DFT results

* orthorhombic (Pca2_1) Hf₀.₅Zr₀.₅O₂(001) ferroelectric capacitor with Ti-terminated TiN(111) electrodes at zero bias, 10 cation planes thick, ordered alloy, rock-salt TiN strained to fit the film, abrupt single-domain model, polarization counted from cubic fluorite, at the interface that the polarization points toward: r2SCAN+rVV10 (remark: not checked against measurements; the film became distorted at an interface; the film reconstructed here) number of contacts from film Zr to electrode Ti, normalized by interface area 13.9 per nm², closest Zr(film)···Ti(electrode) contact 2.88 angstrom, mean separation of film Zr and electrode Ti atoms in contact across the interface 3.37 angstrom